Calculated properties

| crystal | space group | method | remark | formation energy per atom [eV/atom] |
|---|---|---|---|---|
| Pd2NiSn | P4/mmm | HSE06 hybrid DFT | doubtful: it includes the strain energy of another functional's geometry | -0.47 |
| SnLaC | P4/nmm | r2SCAN meta-GGA | - | 0.27 |
| Zr2InAl | I-4m2 | SCAN | - | -0.44 |
| MgCdCo2O4 | R3m | r2SCAN meta-GGA | not the ground state | -1.50 |
| KIBr2 | P63/mmc | rSCAN | doubtful: it includes the strain energy of another functional's geometry | -1.15 |
| Cs2CN2 | C2/m | rVV10 | doubtful: it includes the strain energy of another functional's geometry | -0.61 |
| Pd4TiZrHf6 | I4mm | vdW-DF-cx | doubtful: it includes the strain energy of another functional's geometry | -0.50 |
| Li3PTeSe3 | Cm | DFT-LDA | - | -0.67 |
| MoTaN2 | Pmma | r2SCAN meta-GGA | - | -0.80 |
| Y2Ni2Cu | Immm | AM05 | doubtful: it includes the strain energy of another functional's geometry | -0.36 |
| GaCd2CuTe4 | I-42m | optB88-vdW | - | -0.32 |
| V3C2N | Immm | MS-PBEl | doubtful: it includes the strain energy of another functional's geometry | -0.62 |
| In2Sb2S3Se3 | R3m | PET-OMAD-S+D3(BJ) (machine-learned potential) | - | -0.43 |
| Sn2Ga4PtPdCa2 | Amm2 | GGA-PBEsol | - | -0.61 |
| TaNiCu2 | P4/mmm | rev-vdW-DF2 | - | 0.08 |
| In3Ga3SeS2Te3 | P1 | HSE06+D3(BJ) | - | -0.49 |
| MoAl | Pmma | rVV10 | - | -0.11 |
| GaTa2C | R3m | HSE06 hybrid DFT | - | -0.65 |
| CsGeH3 | R3m | r2SCAN meta-GGA | - | -0.20 |
| TaNb5AsP5 | Imm2 | HSE06 hybrid DFT | doubtful: it includes the strain energy of another functional's geometry | -1.11 |
| InCu2Ca | P4/mmm | vdW-DF-cx | - | 0.00 |
| Au2NbHf5 | P-4m2 | GGA-PBEsol | - | -0.31 |
| ZnBaSi2N4 | I-4 | WC | doubtful: it includes the strain energy of another functional's geometry | -0.74 |
| InY2N | P63/mmc | DFT-LDA | doubtful: it includes the strain energy of another functional's geometry | -1.30 |